Simulation summary

According to LDA+U, Sr2CoMoO6 (Fm-3m) has a net magnetic moment of 0.3 μB per atom.
At the DFT-r2SCAN level, a 2D slab of W2Mo2S5Se3 (+1.2% uniaxial strain in its plane, at right angles to a shortest lattice vector) shows a hole mass (harmonic mean over directions) of 2.517 m_e, an energy relative to the unstrained cell of 1.625 meV/atom and a uniaxial stress, positive in tension of 1.506 N/m.
According to DFT-PBEsol, ordered W0.75Mo0.25O3 (Pmm2, no. 25) (+1.5% uniaxial strain along [001]) has a volume of 14 Å³ per atom.
At the DFT (LDA) level, MnNiAs2S6 (C2, no. 5) (on the lattice of MnNiP2S6) shows a net magnetic moment of 0.1 μB per atom.